Computed values

Compound; Space group; Theory; Calculated band gap [eV]
AgInI2; I4/mcm; HSE06 hybrid DFT; 1.34
Rb2WSe4; Pnma; r2SCAN+rVV10; 1.55